Within transition-state theory on rev-vdW-DF2//r²SCAN+rVV10 (no better than guessing on published processes), the initial uptake of (ethylcyclopentadienyl)(pyrrolyl)ruthenium after the inhibitor aniline (100 Pa; a layer with a one-molecule gap in each cell wherever it stays) on bare Ru(0001) versus methylated amorphous SiO2 (SiOCH model) with 2.8 Si-CH3 per nm² and 1.4 OH per nm² (under 10 Pa of precursor) (remark: this method missed its lab check on sticking probabilities; first steps on ideal surfaces, not a film's selectivity; one patch of a glass that a learned potential made; the slab may have a lower form; this approach missed its lab check on selectivity; uptake on Ru(0001) may be too high; uptake on SiOCH is rough) is found to have a log10 of the uptake rate ratio of Ru(0001) to SiOCH at 150 °C of 12.8, a log10 of the uptake rate ratio of Ru(0001) to SiOCH at 250 °C of 10.5 and a log10 of the uptake rate ratio of Ru(0001) to SiOCH at 350 °C of 9.0.